formula  space group  case  theory  Pt vacancy formation energy with RPA correction [eV]
Cu3Au-type MgPt3  -  neutral Va(Pt)  r2SCAN with the RPA's correction  1.90
Ga2NdPt3  P6/mmm  neutral Va(Pt)  r2SCAN with the RPA's correction  2.04
MoPt2  Immm  neutral Va(Pt)  r2SCAN with the RPA's correction  2.60
LaPd2Pt3  P6/mmm  neutral Va(Pt)  r2SCAN with the RPA's correction  2.07
WPt2  Immm  neutral Pt vacancy  the RPA on a vacancy (on r2SCAN's orbitals, as a correction to PBEsol)  2.63